Calculated properties

## interstitial H near the a-SiO2/a-InGaZnO4 interface, d = 1.9 Å from interface 2 into a-InGaZnO4, bonding: 1 O (q = +1), 1 Zn (q = -1)
HISS results
remark: one site in one model; one charge is only metastable; the glass itself may hold the carrier; the same calculation in HSE06 missed its lab check
thermodynamic transition level ε(+1/-1) relative to the valence band maximum of amorphous InGaZnO4: 3.93 eV